Task: estimate the hybrid DFT (HSE06) result for In7FeP8 (P-4m2, No. 115) (distant dopant pair) (remark: doubtful: the cells may be in different spin or electronic states, so their differences needn't come from the stated change).
Answer: E_int of the pair (< 0 for attraction) 0.030 eV

Task: estimate the DFT (PBEsol) result for the (11-20) surface of Mn4NiAuN2 (P-6m2) (5.6 Å film).
Answer: mean nearest-neighbor separation 2.022 Å, height difference between the highest and lowest nuclei in the film 4.294 Å and shortest interatomic contact 1.856 Å

Q: What does DFT (r2SCAN) give for a neutral missing Au atom (site 1 of 4) in La3Au8Al3 (P-1, No. 2) (28 atoms per supercell)?
A: The maximum host-atom displacement Δr_max is 0.243 Å.

Q: What does hybrid DFT (HSE06) give for the (0 1 0) facet of CaBiO3 (P21/c, No. 14) (film thickness 12.0 Å)?
A: The calculated min. direct gap is 3.311 eV.

Q: What does optPBE-vdW give for Au8AgIn2 (Immm, No. 71)?
A: The density of states within about 0.4 eV of the Fermi energy is 0.331 states/eV per atom.

Task: estimate the BEEF-vdW result for the (11-20) facet of Ag6Cu (R-3m, No. 166) (film thickness 7.1 Å).
Answer: calculated band gap 0.00 eV

Q: What does DFT (PBEsol) give for LaNiAgSi2 (P4/nmm)?
A: The K0 is 123 GPa.

Task: estimate the DFT (PBEsol) result for neutral interstitial Zr in Zr2Ga (P63/mmc, No. 194) (36 atoms per supercell).
Answer: density of states within about 0.4 eV of the Fermi energy 0.870 states/eV per atom